According to r²SCAN, BiNbO4 in Cmc21 (+1.5% biaxial strain in the (001) plane, other dimensions held) has a hole mass (harmonic mean over directions) of 1.445 m_e, an energy relative to the unstrained cell of 4.836 meV/atom and a mean in-plane stress, positive in tension of 4.101 GPa.

According to r²SCAN, the scandium titanium germanide Sc2TiGe in Cmcm (fixed TiNb2Ge cell) has a magnetic moment of 0.8 μB per atom.

According to r2SCAN-L, Ca3BeGe6 in Pm has a calculated band gap of 0.0 eV.

According to PBEsol, the Co-Ni compound Co5Ni4 in I4/mmm has a volume of 10 Å³ per atom.

According to PBEsol, the La-Ir-In compound La2IrIn8 in P4/mmm (under uniaxial strain of +2% in the [110] direction, other dimensions fixed) has a density of states within about 0.4 eV of the Fermi level of 0.415 states/eV per atom, an energy relative to the unstrained cell of 3.424 meV/atom and a uniaxial stress, positive in tension of 2.183 GPa.

At the MACE-MPA-0 (machine-learned potential) level, Ti3Ni3Si2Ge in P-6 shows a volume of 13 Å³ per atom.

According to r²SCAN, CdSnGe2P3As in P1 has a formation energy of 0.0 eV per atom.

According to MACE-MPA-0 (machine-learned potential), the Pt-Co-Pd compound PtCo3Pd in Imm2 has a lowest optical phonon at the zone centre (negative if imaginary) of 83.70 cm⁻¹.